## Ni at the Σ5 (001) twist GB in fcc Rh, substituting on the most compressed Rh site, one solute atom per 0.72 nm²
r2SCAN results
remark: this method missed its lab check
segregation energy from a substitutional site in bulk Rh (negative if bound): -0.15 eV